Computed values

Within rev-vdW-DF2, a bilayer of α-In2Se3-type In2S3 (fourfold side up) on α-In2Se3-type In2S3 (fourfold side down) midway between AbBcA BaCcB and AbBcA CbAaC stacking (out-of-plane pressure of 2 GPa, stacking labeled bottom to top, anions in uppercase) (remark: not checked against measurements; a layer's own planes slip at some shifts, so it may keep its form only by symmetry) is found to have an energy (enthalpy) relative to AbBcA BaCcB stacking of 44.73 meV per unit cell and a van der Waals gap (distance between facing atomic planes) of 2.749 Å.